DFT results

## shorted MFM stack of RuAl(110)/o-Hf0.5Zr0.5O2(001) (Pca21)/RuAl(110), 8 cation planes thick, ordered alloy, CsCl-type RuAl strained to fit the film, abrupt single-domain model, polarization counted from cubic fluorite, with 1 O added for each outermost cation at its top interface, polarized away from the top interface
spin-polarized r2SCAN+rVV10 on geometries relaxed without spin results
remark: not checked against measurements; an electrode reconstructed; includes any change in the interface's reconstruction
relative formation energy ΔE_f (stoichiometric interface as zero, O2 reservoir at 0 K, uncorrected): -3.63 eV per O added

## short-circuited IrO2(100)/Pca2_1-Hf0.5Zr0.5O2(001)/IrO2(100) heterostructure with each electrode terminated by its O plane, 8 cation planes thick, ordered alloy, rutile IrO2 strained to fit the film, abrupt single-domain model, polarization counted from cubic fluorite, with 1/2 O added for each outermost cation at its top interface, polarized toward the top interface
spin-polarized r2SCAN+rVV10 on geometries relaxed without spin results
remark: not checked against measurements; an electrode reconstructed; the reference film became distorted at an interface; includes any change in the interface's reconstruction
relative formation energy ΔE_f (stoichiometric interface as zero, O2 reservoir at 0 K, uncorrected): -0.89 eV per O added